HSE06 run on BaTe4O9 (#15), Sb replacing Te (SbTe), site 8f at 0.2 0.02 0.45 finished: E(+1/-1) - E_VBM = 1.56 eV, E_CBM - E(+1/-1) = 2.74 eV